Relaxed structures from a DFT study of P substituting for Mo at the coincidence interface of tetragonal MoSi2(110) with N-terminated TiN(111)

They can include metastable forms and reference structures, such as a clean host or a free molecule. Learned potentials proposed many of the starting structures, and made any amorphous part.

A periodic cell (Mo25N36PSi52Ti27), relaxed in r2SCAN with the first 30 atoms held:
141
Lattice="9.0347 0 0 4.4959 7.8367 0 1.022 0.5919 23.6454" pbc="T T T"
Ti 1.481 0.875 19.153
Ti 4.508 0.895 19.246
Ti 7.517 0.874 19.198
Ti 2.994 3.488 19.2
Ti 5.972 3.499 19.177
Ti 9.009 3.476 19.153
Ti 4.486 6.066 19.177
Ti 10.533 6.091 19.246
Ti 7.482 6.087 19.255
N 4.514 2.606 20.216
N 9.011 5.101 20.225
N 6.029 5.245 20.211
N 12.02 5.245 20.216
N 7.388 7.903 20.225
N 10.524 2.616 20.314
N 10.594 7.89 20.313
N 7.52 2.629 20.369
N 13.536 7.84 20.369
Mo 9.047 1.76 21.849
Si 6.799 3.035 22.034
Si 11.227 3.023 22.005
Si 9.047 4.551 21.963
Si 13.53 7.013 22.034
Si 6.929 8.209 21.963
Si 11.17 8.223 22.036
Mo 4.515 1.828 22.251
Mo 6.718 5.645 22.257
Mo 11.346 5.633 22.251
Si 4.536 4.381 22.397
Si 8.975 6.952 22.472
Si 6.922 0.52 0.709
Si 9.111 1.788 0.656
Mo 6.889 3.102 0.74
Mo 4.606 7.043 0.742
Si 2.366 0.532 0.769
Si 4.63 1.8 0.768
Mo 2.349 3.105 0.816
Si 4.643 4.433 0.82
Si 9.16 4.4 0.767
Si 11.386 5.733 0.769
Mo 9.154 7.046 0.811
Si 6.849 5.711 0.861
Mo 3.513 1.148 3.037
Mo 8.028 1.154 3.014
Si 5.787 2.463 3.01
Si 10.285 2.459 3.03
Si 8.009 3.747 3.018
Si 3.478 3.75 3.028
Mo 5.756 5.069 3.04
Mo 10.273 5.075 3.036
Si 8.037 6.391 3.045
Si 12.547 6.394 3.013
Si 5.731 7.682 3.02
Si 10.269 7.683 3.044
Si 2.403 0.5 5.292
Si 6.931 0.508 5.288
Si 4.636 1.795 5.294
Si 9.143 1.788 5.295
Mo 2.382 3.105 5.276
Mo 6.905 3.102 5.288
Si 4.648 4.42 5.292
Si 9.167 4.422 5.284
Si 6.884 5.718 5.289
Si 11.404 5.717 5.287
Mo 4.63 7.034 5.288
Mo 9.156 7.032 5.288
Mo 3.524 1.142 7.541
Si 10.32 2.459 7.51
Si 3.507 3.745 7.538
Mo 5.772 5.069 7.517
Mo 10.291 5.06 7.519
Si 8.033 6.372 7.544
Mo 8.05 1.151 7.604
Si 5.79 2.456 7.573
Si 8.028 3.772 7.553
Si 12.552 6.375 7.57
Si 5.769 7.67 7.594
Si 10.288 7.68 7.553
Si 9.275 1.907 9.729
Si 4.634 4.417 9.712
Mo 9.174 7.005 9.716
Si 4.647 1.758 9.791
Mo 2.425 3.127 9.751
Mo 6.859 3.146 9.786
Si 9.201 4.467 9.823
Si 6.928 5.694 9.788
Si 11.387 5.686 9.8
Mo 4.659 6.932 9.789
Si 2.49 0.411 9.89
Si 6.89 0.388 9.994
P 7.88 1.804 11.591
Mo 1.186 1.048 11.953
Si 2.944 3.529 12.127
Si 5.969 3.561 12.129
Si 4.495 6.145 12.137
Si 9.047 6.976 12.171
N 4.477 2.832 12.944
N 7.285 2.66 13.04
N 5.849 5.16 12.989
N 12.172 5.171 12.956
N 10.659 2.772 13.107
N 7.581 7.798 13.106
N 8.99 5.423 13.204
N 13.518 7.61 13.177
N 10.35 7.773 13.223
Ti 3.005 1.683 14.227
Ti 9.095 1.717 14.238
Ti 10.435 4.419 14.244
Ti 5.927 1.639 14.298
Ti 7.595 4.471 14.257
Ti 6.091 6.977 14.255
Ti 11.902 7.023 14.254
Ti 4.479 4.366 14.464
Ti 8.976 6.987 14.592
N 9.006 3.5 15.445
N 1.489 0.88 15.464
N 7.497 0.879 15.45
N 2.983 3.496 15.516
N 5.997 3.489 15.496
N 4.485 6.097 15.528
N 4.485 0.922 15.578
N 7.459 6.077 15.567
N 10.531 6.094 15.561
Ti 4.486 2.61 16.74
Ti 7.484 2.618 16.663
Ti 10.527 2.653 16.666
Ti 6.017 5.235 16.735
Ti 12 5.246 16.748
Ti 13.492 7.826 16.679
Ti 7.474 7.858 16.735
Ti 9.001 5.239 16.757
Ti 10.506 7.848 16.78
N 9.006 1.743 17.923
N 2.973 1.76 17.94
N 7.507 4.337 17.934
N 10.513 4.345 17.944
N 5.975 6.979 17.938
N 6.025 1.756 17.95
N 4.486 4.359 17.966
N 9 6.978 18.001
N 12.022 6.989 17.959

A periodic cell (Mo25N36PSi52Ti27), relaxed in r2SCAN with the first 30 atoms held:
141
Lattice="9.0347 0 0 4.4959 7.8367 0 1.022 0.5919 23.6454" pbc="T T T"
Ti 1.481 0.875 19.153
Ti 4.508 0.895 19.246
Ti 7.517 0.874 19.198
Ti 2.994 3.488 19.2
Ti 5.972 3.499 19.177
Ti 9.009 3.476 19.153
Ti 4.486 6.066 19.177
Ti 10.533 6.091 19.246
Ti 7.482 6.087 19.255
N 4.514 2.606 20.216
N 9.011 5.101 20.225
N 6.029 5.245 20.211
N 12.02 5.245 20.216
N 7.388 7.903 20.225
N 10.524 2.616 20.314
N 10.594 7.89 20.313
N 7.52 2.629 20.369
N 13.536 7.84 20.369
Mo 9.047 1.76 21.849
Si 6.799 3.035 22.034
Si 11.227 3.023 22.005
Si 9.047 4.551 21.963
Si 13.53 7.013 22.034
Si 6.929 8.209 21.963
Si 11.17 8.223 22.036
Mo 4.515 1.828 22.251
Mo 6.718 5.645 22.257
Mo 11.346 5.633 22.251
Si 4.536 4.381 22.397
Si 8.975 6.952 22.472
Si 6.894 0.528 0.713
Si 9.084 1.795 0.656
Mo 6.863 3.11 0.742
Mo 4.577 7.052 0.741
Si 2.34 0.538 0.763
Si 4.604 1.808 0.769
Mo 2.324 3.112 0.816
Si 4.618 4.443 0.821
Si 9.135 4.408 0.765
Si 11.36 5.74 0.77
Mo 9.127 7.054 0.818
Si 6.823 5.721 0.86
Mo 3.461 1.165 3.038
Mo 7.976 1.167 3.018
Si 5.74 2.479 3.004
Si 10.235 2.476 3.025
Si 3.425 3.765 3.034
Si 7.962 3.764 3.019
Mo 5.708 5.086 3.04
Mo 10.224 5.088 3.042
Si 12.493 6.408 3.004
Si 5.678 7.695 3.015
Si 7.99 6.406 3.052
Si 10.217 7.696 3.055
Si 2.329 0.522 5.269
Si 6.844 0.522 5.318
Si 4.57 1.815 5.267
Si 9.075 1.818 5.282
Mo 2.304 3.132 5.301
Mo 6.836 3.128 5.277
Si 4.569 4.44 5.281
Si 9.1 4.449 5.299
Si 6.819 5.74 5.305
Si 11.323 5.74 5.292
Mo 4.548 7.048 5.276
Mo 9.081 7.048 5.303
Mo 3.422 1.186 7.503
Si 5.697 2.475 7.513
Si 7.93 3.791 7.528
Mo 5.665 5.082 7.503
Si 5.646 7.682 7.477
Mo 7.965 1.183 7.562
Si 10.195 2.474 7.601
Si 3.4 3.785 7.562
Mo 10.193 5.104 7.591
Si 7.969 6.43 7.621
Si 12.442 6.404 7.572
Si 10.156 7.696 7.69
Si 2.352 0.355 9.601
Si 4.57 1.85 9.736
Si 4.52 4.444 9.725
Si 9.028 4.468 9.73
Si 6.764 5.684 9.681
Si 6.879 0.546 9.782
Mo 2.318 3.15 9.808
Mo 6.761 3.177 9.766
Mo 4.591 6.982 9.776
Si 9.009 1.758 9.95
Si 11.234 5.787 9.985
P 3.878 0.347 11.215
Mo 1.549 0.936 11.901
Mo 9.079 3.346 11.927
Si 9.896 6.576 11.914
Si 3.072 3.504 12.134
Si 6.076 3.491 12.149
Si 4.573 6.162 12.147
N 4.561 2.817 12.979
N 5.91 5.157 12.986
N 12.256 5.154 12.975
N 9.168 5.325 12.998
N 7.399 2.707 13.096
N 10.766 2.719 13.098
N 10.522 7.699 13.147
N 13.599 7.665 13.137
N 7.489 7.858 13.334
Ti 9.043 1.739 14.11
Ti 6.052 1.632 14.231
Ti 7.629 4.436 14.259
Ti 10.541 4.393 14.329
Ti 6.088 6.972 14.334
Ti 12.018 6.992 14.316
Ti 3.043 1.712 14.379
Ti 8.962 6.983 14.369
Ti 4.537 4.359 14.463
N 7.551 0.876 15.442
N 1.497 0.888 15.49
N 4.547 0.883 15.521
N 3.026 3.499 15.544
N 6.047 3.482 15.504
N 9.046 3.481 15.453
N 4.522 6.093 15.544
N 10.553 6.09 15.528
N 7.524 6.088 15.554
Ti 7.529 2.598 16.66
Ti 10.543 2.643 16.687
Ti 6.047 5.228 16.737
Ti 9.035 5.254 16.735
Ti 10.51 7.831 16.733
Ti 13.513 7.836 16.696
Ti 4.526 2.615 16.752
Ti 12.062 5.214 16.768
Ti 7.551 7.822 16.751
N 3.001 1.748 17.939
N 6.045 1.739 17.942
N 9.021 1.74 17.934
N 7.537 4.34 17.924
N 10.522 4.349 17.942
N 6.001 6.978 17.936
N 4.51 4.354 17.974
N 9.026 6.97 17.995
N 12.033 6.989 17.951

A periodic cell (Mo25N36PSi52Ti27), relaxed in r2SCAN with the first 30 atoms held:
141
Lattice="9.0347 0 0 4.4959 7.8367 0 1.022 0.5919 23.6454" pbc="T T T"
Ti 1.481 0.875 19.153
Ti 4.508 0.895 19.246
Ti 7.517 0.874 19.198
Ti 2.994 3.488 19.2
Ti 5.972 3.499 19.177
Ti 9.009 3.476 19.153
Ti 4.486 6.066 19.177
Ti 10.533 6.091 19.246
Ti 7.482 6.087 19.255
N 4.514 2.606 20.216
N 9.011 5.101 20.225
N 6.029 5.245 20.211
N 12.02 5.245 20.216
N 7.388 7.903 20.225
N 10.524 2.616 20.314
N 10.594 7.89 20.313
N 7.52 2.629 20.369
N 13.536 7.84 20.369
Mo 9.047 1.76 21.849
Si 6.799 3.035 22.034
Si 11.227 3.023 22.005
Si 9.047 4.551 21.963
Si 13.53 7.013 22.034
Si 6.929 8.209 21.963
Si 11.17 8.223 22.036
Mo 4.515 1.828 22.251
Mo 6.718 5.645 22.257
Mo 11.346 5.633 22.251
Si 4.536 4.381 22.397
Si 8.975 6.952 22.472
Si 9.105 1.793 0.649
Si 6.918 0.526 0.708
Mo 6.884 3.107 0.74
Mo 4.6 7.05 0.74
Si 2.361 0.537 0.764
Si 4.625 1.805 0.765
Mo 2.345 3.111 0.813
Si 4.639 4.44 0.817
Si 9.156 4.406 0.765
Si 11.381 5.739 0.766
Mo 9.149 7.051 0.811
Si 6.844 5.716 0.858
Mo 3.505 1.156 3.031
Mo 8.021 1.165 3.018
Si 5.781 2.475 3.004
Si 10.275 2.47 3.017
Si 3.467 3.76 3.021
Si 8.001 3.758 3.014
Mo 5.747 5.08 3.038
Mo 10.262 5.088 3.034
Si 8.028 6.401 3.042
Si 12.538 6.406 3.005
Si 5.72 7.692 3.014
Si 10.26 7.694 3.039
Si 2.383 0.517 5.274
Si 6.932 0.533 5.283
Si 4.626 1.815 5.268
Si 9.143 1.815 5.306
Mo 2.366 3.121 5.258
Mo 6.889 3.121 5.286
Si 4.631 4.434 5.281
Si 9.153 4.431 5.282
Si 6.859 5.724 5.288
Si 11.393 5.732 5.275
Mo 4.618 7.047 5.289
Mo 9.143 7.046 5.292
Mo 3.52 1.145 7.499
Si 5.755 2.484 7.549
Si 3.45 3.737 7.484
Mo 10.263 5.1 7.503
Si 8.006 6.383 7.503
Si 10.305 7.716 7.525
Mo 8.088 1.205 7.615
Si 10.343 2.502 7.572
Si 8.025 3.777 7.583
Mo 5.72 5.065 7.552
Si 12.534 6.38 7.569
Si 5.755 7.709 7.579
Si 6.938 5.813 9.728
Mo 9.169 7.039 9.667
Si 2.45 0.498 9.816
Si 6.887 0.532 9.834
Si 4.676 1.713 9.753
Mo 6.815 3.164 9.807
Si 9.07 4.518 9.819
Si 11.374 5.884 9.796
Mo 4.646 7.016 9.804
Si 4.813 4.573 9.908
Si 8.94 1.708 10.162
P 2.778 3.651 10.161
Mo 1.418 0.842 12.076
Mo 8.95 3.422 12.066
Si 9.128 7.025 12.105
Si 6.045 3.505 12.158
Si 4.53 6.136 12.158
Si 3.169 3.605 12.277
N 10.782 2.763 12.926
N 4.557 2.804 12.997
N 5.862 5.152 13.027
N 12.214 5.199 13.027
N 9.026 5.365 13.047
N 7.629 7.782 13.043
N 7.329 2.697 13.142
N 13.497 7.646 13.146
N 10.385 7.765 13.2
Ti 8.992 1.725 14.137
Ti 5.996 1.649 14.254
Ti 3.008 1.672 14.306
Ti 7.584 4.422 14.281
Ti 10.461 4.402 14.302
Ti 6.089 7.008 14.279
Ti 11.927 7.005 14.255
Ti 4.53 4.381 14.521
Ti 8.953 6.944 14.501
N 7.504 0.869 15.448
N 1.484 0.877 15.478
N 4.503 0.895 15.543
N 2.99 3.486 15.514
N 6.009 3.49 15.542
N 9.012 3.478 15.477
N 4.497 6.101 15.544
N 10.528 6.087 15.545
N 7.477 6.084 15.585
Ti 7.493 2.608 16.677
Ti 10.528 2.62 16.66
Ti 6.036 5.248 16.742
Ti 13.503 7.829 16.678
Ti 4.486 2.607 16.755
Ti 9.019 5.235 16.76
Ti 12.007 5.221 16.759
Ti 7.508 7.844 16.757
Ti 10.484 7.827 16.756
N 6.027 1.741 17.947
N 9.006 1.737 17.932
N 2.979 1.75 17.943
N 7.514 4.339 17.938
N 10.514 4.34 17.943
N 5.981 6.984 17.938
N 12.022 6.988 17.947
N 4.495 4.357 17.968
N 9.004 6.969 18

A periodic cell (Mo25N36PSi52Ti27), relaxed in r2SCAN with the first 30 atoms held:
141
Lattice="9.0347 0 0 4.4959 7.8367 0 1.022 0.5919 23.6454" pbc="T T T"
Ti 1.481 0.875 19.153
Ti 4.508 0.895 19.246
Ti 7.517 0.874 19.198
Ti 2.994 3.488 19.2
Ti 5.972 3.499 19.177
Ti 9.009 3.476 19.153
Ti 4.486 6.066 19.177
Ti 10.533 6.091 19.246
Ti 7.482 6.087 19.255
N 4.514 2.606 20.216
N 9.011 5.101 20.225
N 6.029 5.245 20.211
N 12.02 5.245 20.216
N 7.388 7.903 20.225
N 10.524 2.616 20.314
N 10.594 7.89 20.313
N 7.52 2.629 20.369
N 13.536 7.84 20.369
Mo 9.047 1.76 21.849
Si 6.799 3.035 22.034
Si 11.227 3.023 22.005
Si 9.047 4.551 21.963
Si 13.53 7.013 22.034
Si 6.929 8.209 21.963
Si 11.17 8.223 22.036
Mo 4.515 1.828 22.251
Mo 6.718 5.645 22.257
Mo 11.346 5.633 22.251
Si 4.536 4.381 22.397
Si 8.975 6.952 22.472
Si 9.105 1.767 0.648
Si 6.917 0.498 0.703
Mo 6.883 3.079 0.736
Mo 4.601 7.022 0.74
Si 2.361 0.512 0.763
Si 4.625 1.78 0.766
Mo 2.344 3.084 0.812
Si 4.64 4.412 0.817
Si 9.155 4.379 0.76
Si 11.381 5.712 0.767
Mo 9.149 7.025 0.812
Si 6.845 5.688 0.856
Mo 3.503 1.109 3.033
Mo 8.018 1.114 3.007
Si 5.778 2.425 3.003
Si 10.276 2.421 3.02
Si 3.468 3.71 3.025
Si 7.998 3.707 3.011
Mo 5.746 5.029 3.033
Mo 10.262 5.035 3.031
Si 8.026 6.35 3.038
Si 12.538 6.354 3.002
Si 5.72 7.642 3.012
Si 10.256 7.643 3.034
Si 2.39 0.446 5.277
Si 6.911 0.448 5.259
Si 4.621 1.737 5.284
Si 9.134 1.734 5.278
Mo 2.367 3.05 5.278
Mo 6.888 3.048 5.279
Si 4.634 4.36 5.287
Si 9.153 4.362 5.279
Si 6.867 5.654 5.282
Si 11.388 5.656 5.273
Mo 4.618 6.97 5.279
Mo 9.14 6.968 5.282
Mo 3.504 1.075 7.532
Mo 8.03 1.066 7.529
Si 10.295 2.382 7.527
Mo 5.752 4.986 7.528
Mo 10.275 4.978 7.528
Si 8.019 6.305 7.527
Si 12.534 6.292 7.546
Si 10.28 7.613 7.54
Si 5.768 2.379 7.553
Si 3.481 3.665 7.555
Si 8.004 3.677 7.553
Si 5.761 7.583 7.551
Si 9.227 1.478 9.658
Si 4.63 4.305 9.738
Mo 9.166 6.957 9.696
Si 4.638 1.689 9.796
Mo 2.379 3.03 9.8
Mo 6.842 3.057 9.773
Si 9.152 4.532 9.758
Si 6.885 5.634 9.782
Si 11.383 5.656 9.81
Mo 4.642 6.858 9.775
Si 2.508 0.337 9.894
Si 6.904 0.421 9.875
P 8.935 2.935 11.256
Mo 1.395 1.024 12.037
Si 4.531 6.15 12.141
Si 3.043 3.531 12.164
Si 6.084 3.497 12.172
Si 9.099 6.971 12.164
N 4.54 2.839 12.976
N 5.875 5.184 12.999
N 12.211 5.188 12.957
N 13.51 7.693 13.104
N 7.619 7.814 13.087
N 10.795 2.782 13.18
N 9.024 5.441 13.22
N 10.373 7.789 13.214
N 7.298 2.778 13.254
Ti 9.015 1.801 14.115
Ti 11.943 7.047 14.236
Ti 3.033 1.689 14.263
Ti 5.999 1.664 14.259
Ti 7.591 4.478 14.277
Ti 10.451 4.48 14.253
Ti 6.08 7.041 14.257
Ti 4.512 4.396 14.477
Ti 8.962 7.032 14.579
N 7.523 0.906 15.439
N 9.021 3.523 15.446
N 1.492 0.91 15.466
N 3.011 3.522 15.533
N 4.495 6.128 15.523
N 4.513 0.951 15.582
N 5.989 3.529 15.555
N 7.465 6.114 15.579
N 10.543 6.122 15.554
Ti 7.498 2.645 16.677
Ti 10.53 2.664 16.655
Ti 6.026 5.284 16.745
Ti 13.497 7.863 16.66
Ti 4.495 2.622 16.754
Ti 9.018 5.263 16.759
Ti 12.013 5.262 16.757
Ti 7.505 7.864 16.776
Ti 10.513 7.859 16.775
N 2.979 1.774 17.944
N 9.009 1.757 17.925
N 7.513 4.354 17.936
N 10.519 4.355 17.941
N 5.975 6.999 17.941
N 6.034 1.764 17.953
N 4.492 4.371 17.969
N 9.006 6.991 18.007
N 12.034 7.002 17.956

A periodic cell (Mo25N36PSi52Ti27), relaxed in r2SCAN with the first 30 atoms held:
141
Lattice="9.0347 0 0 4.4959 7.8367 0 1.022 0.5919 23.6454" pbc="T T T"
Ti 1.481 0.875 19.153
Ti 4.508 0.895 19.246
Ti 7.517 0.874 19.198
Ti 2.994 3.488 19.2
Ti 5.972 3.499 19.177
Ti 9.009 3.476 19.153
Ti 4.486 6.066 19.177
Ti 10.533 6.091 19.246
Ti 7.482 6.087 19.255
N 4.514 2.606 20.216
N 9.011 5.101 20.225
N 6.029 5.245 20.211
N 12.02 5.245 20.216
N 7.388 7.903 20.225
N 10.524 2.616 20.314
N 10.594 7.89 20.313
N 7.52 2.629 20.369
N 13.536 7.84 20.369
Mo 9.047 1.76 21.849
Si 6.799 3.035 22.034
Si 11.227 3.023 22.005
Si 9.047 4.551 21.963
Si 13.53 7.013 22.034
Si 6.929 8.209 21.963
Si 11.17 8.223 22.036
Mo 4.515 1.828 22.251
Mo 6.718 5.645 22.257
Mo 11.346 5.633 22.251
Si 4.536 4.381 22.397
Si 8.975 6.952 22.472
Si 6.914 0.494 0.713
Si 9.103 1.764 0.654
Mo 6.881 3.075 0.737
Mo 4.598 7.018 0.741
Si 2.358 0.508 0.767
Si 4.623 1.776 0.771
Mo 2.341 3.081 0.812
Si 4.637 4.408 0.821
Si 9.152 4.376 0.765
Si 11.379 5.708 0.773
Mo 9.147 7.022 0.814
Si 6.843 5.685 0.86
Mo 3.497 1.102 3.034
Mo 8.013 1.107 3.01
Si 5.773 2.418 3.012
Si 10.27 2.413 3.028
Si 3.463 3.703 3.032
Si 7.995 3.7 3.02
Mo 5.741 5.022 3.035
Mo 10.257 5.027 3.036
Si 8.02 6.342 3.046
Si 12.531 6.345 3.015
Si 5.715 7.635 3.021
Si 10.252 7.635 3.045
Si 2.38 0.434 5.287
Si 6.906 0.437 5.278
Si 4.614 1.726 5.29
Si 9.126 1.725 5.295
Mo 2.361 3.035 5.278
Mo 6.882 3.039 5.284
Si 4.626 4.351 5.292
Si 9.144 4.351 5.293
Si 6.862 5.645 5.295
Si 11.376 5.644 5.302
Mo 4.611 6.96 5.282
Mo 9.13 6.961 5.282
Mo 3.499 1.051 7.531
Si 5.753 2.361 7.546
Si 10.285 2.379 7.544
Mo 5.746 4.974 7.533
Mo 10.27 4.971 7.526
Si 8.016 6.276 7.542
Mo 8.02 1.059 7.553
Si 3.478 3.652 7.553
Si 8.008 3.674 7.598
Si 12.527 6.286 7.558
Si 5.751 7.583 7.573
Si 10.264 7.586 7.559
Si 9.187 1.609 9.731
Si 4.604 4.324 9.736
Mo 9.143 6.897 9.718
Si 4.627 1.645 9.794
Mo 2.403 3.029 9.767
Mo 6.814 3.018 9.786
Si 6.902 5.607 9.769
Si 11.366 5.628 9.79
Mo 4.625 6.879 9.778
Si 2.479 0.324 9.902
Si 6.884 0.374 9.863
Si 9.214 4.384 10.048
P 8.457 2.82 11.601
Mo 1.286 1.08 11.998
Si 2.98 3.543 12.131
Si 5.976 3.556 12.132
Si 4.498 6.168 12.127
Si 9.068 6.989 12.166
N 4.514 2.849 12.964
N 5.852 5.197 12.98
N 12.187 5.193 12.953
N 7.374 2.825 13.068
N 13.495 7.694 13.112
N 7.603 7.83 13.094
N 10.751 2.794 13.167
N 9.014 5.456 13.231
N 10.367 7.807 13.204
Ti 3.054 1.712 14.244
Ti 9.098 1.742 14.218
Ti 6.082 7.042 14.239
Ti 11.941 7.057 14.238
Ti 5.986 1.662 14.255
Ti 7.586 4.521 14.298
Ti 10.445 4.475 14.253
Ti 4.502 4.404 14.466
Ti 8.984 7.03 14.587
N 7.52 0.91 15.441
N 1.504 0.913 15.466
N 3.008 3.526 15.525
N 6.012 3.523 15.502
N 9.022 3.535 15.451
N 4.496 6.133 15.52
N 4.522 0.961 15.568
N 7.468 6.129 15.576
N 10.545 6.127 15.557
Ti 4.51 2.636 16.74
Ti 7.502 2.65 16.665
Ti 10.544 2.674 16.668
Ti 6.027 5.276 16.735
Ti 12.011 5.265 16.749
Ti 7.493 7.878 16.744
Ti 13.492 7.854 16.672
Ti 9.017 5.269 16.765
Ti 10.519 7.875 16.769
N 2.986 1.777 17.941
N 9.013 1.758 17.923
N 7.513 4.356 17.933
N 10.52 4.36 17.944
N 5.98 7.001 17.937
N 6.037 1.77 17.95
N 4.494 4.374 17.965
N 9.008 6.996 18.003
N 12.031 7.003 17.958

A periodic cell (Mo25N36PSi52Ti27), relaxed in r2SCAN with the first 30 atoms held:
141
Lattice="9.0347 0 0 4.4959 7.8367 0 1.022 0.5919 23.6454" pbc="T T T"
Ti 1.481 0.875 19.153
Ti 4.508 0.895 19.246
Ti 7.517 0.874 19.198
Ti 2.994 3.488 19.2
Ti 5.972 3.499 19.177
Ti 9.009 3.476 19.153
Ti 4.486 6.066 19.177
Ti 10.533 6.091 19.246
Ti 7.482 6.087 19.255
N 4.514 2.606 20.216
N 9.011 5.101 20.225
N 6.029 5.245 20.211
N 12.02 5.245 20.216
N 7.388 7.903 20.225
N 10.524 2.616 20.314
N 10.594 7.89 20.313
N 7.52 2.629 20.369
N 13.536 7.84 20.369
Mo 9.047 1.76 21.849
Si 6.799 3.035 22.034
Si 11.227 3.023 22.005
Si 9.047 4.551 21.963
Si 13.53 7.013 22.034
Si 6.929 8.209 21.963
Si 11.17 8.223 22.036
Mo 4.515 1.828 22.251
Mo 6.718 5.645 22.257
Mo 11.346 5.633 22.251
Si 4.536 4.381 22.397
Si 8.975 6.952 22.472
Si 9.111 1.78 0.65
Si 6.925 0.512 0.702
Mo 6.89 3.093 0.738
Mo 4.607 7.036 0.739
Si 2.367 0.525 0.764
Si 4.631 1.792 0.765
Mo 2.351 3.097 0.813
Si 4.646 4.425 0.816
Si 9.162 4.392 0.762
Si 11.388 5.725 0.765
Mo 9.155 7.038 0.81
Si 6.85 5.702 0.856
Mo 3.516 1.133 3.033
Mo 8.032 1.139 3.009
Si 5.791 2.449 3.003
Si 10.29 2.445 3.021
Si 3.482 3.735 3.021
Si 8.011 3.732 3.012
Mo 5.759 5.054 3.034
Mo 10.276 5.06 3.033
Si 8.038 6.374 3.034
Si 12.551 6.38 3.005
Si 5.733 7.667 3.013
Si 10.271 7.668 3.035
Si 2.408 0.477 5.285
Si 6.937 0.487 5.269
Si 4.64 1.774 5.283
Si 9.152 1.768 5.272
Mo 2.39 3.084 5.272
Mo 6.908 3.082 5.285
Si 4.654 4.398 5.285
Si 9.172 4.398 5.277
Si 6.886 5.693 5.279
Si 11.409 5.691 5.277
Mo 4.636 7.009 5.283
Mo 9.157 7.005 5.278
Mo 3.53 1.112 7.537
Si 10.339 2.429 7.492
Si 3.52 3.718 7.542
Mo 5.776 5.043 7.521
Mo 10.3 5.026 7.521
Si 8.033 6.336 7.531
Si 10.276 7.637 7.495
Mo 8.062 1.117 7.566
Si 5.794 2.431 7.57
Si 8.035 3.735 7.554
Si 12.563 6.345 7.558
Si 5.77 7.643 7.587
Si 6.838 0.351 9.729
Si 9.287 1.927 9.704
Si 4.664 4.39 9.727
Mo 9.176 6.954 9.695
Si 4.658 1.722 9.814
Mo 2.452 3.091 9.756
Mo 6.869 3.076 9.78
Si 9.203 4.425 9.842
Si 11.39 5.647 9.806
Si 6.928 5.654 9.775
Mo 4.645 6.951 9.824
Si 2.512 0.382 9.882
P 7.987 1.323 11.386
Mo 1.347 0.964 12.011
Si 2.977 3.506 12.136
Si 6.064 3.506 12.175
Si 4.533 6.094 12.167
Si 9.086 6.962 12.166
N 4.497 2.82 12.973
N 5.865 5.149 13.005
N 12.184 5.154 12.957
N 10.66 2.767 13.093
N 7.605 7.792 13.088
N 9.011 5.431 13.214
N 13.563 7.567 13.195
N 10.363 7.779 13.222
N 7.276 2.794 13.258
Ti 8.981 1.764 14.101
Ti 2.99 1.689 14.235
Ti 10.447 4.425 14.236
Ti 5.962 1.67 14.286
Ti 7.604 4.467 14.262
Ti 6.097 7.013 14.274
Ti 11.893 7.018 14.254
Ti 4.485 4.366 14.479
Ti 8.956 7.015 14.582
N 7.506 0.89 15.441
N 9.007 3.501 15.439
N 1.478 0.897 15.46
N 2.983 3.503 15.52
N 4.487 6.097 15.538
N 4.487 0.938 15.581
N 5.971 3.511 15.557
N 7.46 6.094 15.581
N 10.529 6.104 15.557
Ti 10.514 2.647 16.65
Ti 7.484 2.624 16.677
Ti 6.022 5.256 16.749
Ti 13.488 7.847 16.662
Ti 4.469 2.609 16.75
Ti 9.01 5.261 16.765
Ti 12.001 5.251 16.758
Ti 7.498 7.854 16.775
Ti 10.514 7.854 16.77
N 9.002 1.748 17.924
N 2.967 1.767 17.944
N 7.511 4.345 17.938
N 10.514 4.344 17.941
N 5.972 6.989 17.941
N 6.024 1.759 17.952
N 4.484 4.362 17.969
N 9.001 6.985 18.008
N 12.025 6.995 17.956
